DFT results

According to HSE06, indium gallium aluminum phosphide (InGaAlP3) (space group P3m1) has a theoretical lowest direct band-gap energy E_dir of 2.035 eV.